Simulation summary

Q: What does DD-r2SCANH with spin-orbit coupling give for RbScSiO4 in R-3, #148?
A: The DD-r2SCANH minimum direct gap minus fundamental gap is 0.02 eV.

Q: What does DD-r2SCANH with spin-orbit coupling give for FrBaCl3 in I4/mcm?
A: The DD-r2SCANH minimum direct gap minus fundamental gap is 0.01 eV.

Task: estimate the DD-r2SCANH with spin-orbit coupling result for Cs2PdAs2 in Cmcm.
Answer: DD-r2SCANH minimum direct gap minus fundamental gap 0.35 eV

Q: What does DD-r2SCANH give for lithium aluminum disulfide in I-42d, #122?
A: The DD-r2SCANH minimum direct gap minus fundamental gap is 0.00 eV.

Q: What does DD-r2SCANH with spin-orbit coupling give for Ta3SI7 in P63mc, #186?
A: The DD-r2SCANH minimum direct gap minus fundamental gap is 0.00 eV.

Task: estimate the DD-r2SCANH with spin-orbit coupling result for Cs2PtN2 in Immm, #71.
Answer: DD-r2SCANH minimum direct gap minus fundamental gap 0.03 eV

Task: estimate the DD-r2SCANH with spin-orbit coupling result for gallium iodate in P63, #173.
Answer: DD-r2SCANH minimum direct gap minus fundamental gap 0.05 eV

Q: What does DD-r2SCANH with spin-orbit coupling give for KAuS2 in P4/mbm?
A: The DD-r2SCANH minimum direct gap minus fundamental gap is 0.39 eV.

Task: estimate the DD-r2SCANH result for β-sodium disulfide in P63/mmc, #194.
Answer: DD-r2SCANH minimum direct gap minus fundamental gap 0.00 eV

Task: estimate the DD-r2SCANH with spin-orbit coupling result for Cs3TaS4 in I-43m, #217.
Answer: DD-r2SCANH minimum direct gap minus fundamental gap 0.00 eV

Task: estimate the DD-r2SCANH result for beryllium metaphosphate in P21/c, #14.
Answer: DD-r2SCANH minimum direct gap minus fundamental gap 0.03 eV

Task: estimate the DD-r2SCANH result for KCaCl3 in R-3.
Answer: DD-r2SCANH minimum direct gap minus fundamental gap 0.00 eV

Task: estimate the DD-r2SCANH with spin-orbit coupling result for Hg2SnF6 in R-3, #148.
Answer: DD-r2SCANH minimum direct gap minus fundamental gap 0.30 eV

Task: estimate the DD-r2SCANH result for LiPO3 in Aem2.
Answer: DD-r2SCANH minimum direct gap minus fundamental gap 0.45 eV

Task: estimate the DD-r2SCANH with spin-orbit coupling result for CsLiAs2O6 in P1.
Answer: DD-r2SCANH minimum direct gap minus fundamental gap 0.21 eV

Q: What does DD-r2SCANH with spin-orbit coupling give for Ba2CuO2Cl in R-3m?
A: The DD-r2SCANH minimum direct gap minus fundamental gap is 0.00 eV.

Q: What does DD-r2SCANH with spin-orbit coupling give for potassium metagermanate in Cmc21, #36?
A: The DD-r2SCANH minimum direct gap minus fundamental gap is 0.11 eV.

Task: estimate the DD-r2SCANH result for NaH2BS3O12 in C2, #5.
Answer: DD-r2SCANH minimum direct gap minus fundamental gap 0.00 eV

Q: What does DD-r2SCANH with spin-orbit coupling give for SrHf(BO3)2 in P-31c, #163?
A: The DD-r2SCANH minimum direct gap minus fundamental gap is 0.06 eV.

Task: estimate the DD-r2SCANH with spin-orbit coupling result for Li2ZrBr4Cl2 in Cc, #9.
Answer: DD-r2SCANH minimum direct gap minus fundamental gap 0.00 eV

Q: What does DD-r2SCANH give for Ca3SiH2 in Pnma, #62?
A: The DD-r2SCANH minimum direct gap minus fundamental gap is 0.00 eV.

Q: What does DD-r2SCANH with spin-orbit coupling give for RhNbO4 in I41md, #109?
A: The DD-r2SCANH minimum direct gap minus fundamental gap is 0.02 eV.

Task: estimate the DD-r2SCANH with spin-orbit coupling result for lutetium oxychloride in P4/nmm, #129.
Answer: DD-r2SCANH minimum direct gap minus fundamental gap 0.00 eV

Q: What does DD-r2SCANH with spin-orbit coupling give for NaLi2AsO4 in Pmn21, #31?
A: The DD-r2SCANH minimum direct gap minus fundamental gap is 0.15 eV.